DFT results

Q: What does HSE06 on r2SCAN geometries give for a Ga atom (neighbours O at 1.82, 1.83, 1.85 and 1.89 Å; nearest metal Zn at 3.13 Å; 4.71 Å from the defect) at an O vacancy (charge +1; the missing O was bonded to 2 Ga and 1 Zn; nearest metals Ga at 1.8 Å, Zn at 2.1 Å, Ga at 2.7 Å, Zn at 3.1 Å and Zn at 3.6 Å) in amorphous InGaZnO4 of low density (5.24 g/cm³) (remark: a learned potential made the glass; this form is never the stable one in HSE06)?
A: The site-projected s spin magnetisation (PAW sphere) is 0.003 electrons, the p-electron spin moment of the atom within its PAW sphere is 0.003 electrons and the l = 2 spin population in the atom's PAW augmentation sphere is 0.001 electrons.

Task: estimate the r2SCAN+rVV10 result for the reaction Si-O + H2O → Si-OH + H-O of one molecule with one Si-O bond in non-crystalline SiO2 (with the unreacted molecule near a typical 1.63 Å bond between the Si to be attacked (4 O neighbors) and the leaving O (2 Si neighbors, bond angle 126°)) (remark: a learned potential made the glass).
Answer: QTAIM charge of the attacked Si center 3.26 e, leaving O Bader charge -1.63 e, net Bader charge on the reacting molecule's O -1.25 e and q_Bader(transferred H) 0.62 e